rhombohedral Cd$_{2}$HfSnO$_{6}$ (R3), $\mathrm{Al_{Sn}}$ center, 1 of 4 replaced
functional: DFT (LDA)
remark: doubtful: the moment doesn't fit the electron count, so bands are partly filled on this k-mesh
total magnetic moment per cell: 0.778 Bohr magnetons
largest on-site spin moment: 0.083 Bohr magnetons

beta-indium monoselenide (No. 194), selenium-site rhenium, with 6.25% rhenium
functional: rVV10
total magnetic moment per cell: 3 Bohr magnetons
largest on-site spin moment: 2.094 Bohr magnetons

triclinic SrI$_{4}$ (P-1), neutral $\mathrm{Vac_{Sr}}$ center, Sr-rich case, periodic cell with 30 atoms
functional: PET-OMat-S (machine-learned potential)
E$_{f}$: 6.21 eV

orthorhombic La$_{2}$Lu$_{4}$IrTe$_{2}$ (Amm2)
functional: DFT-HSE06
ΔH$_{f}$: -0.84 eV atom⁻¹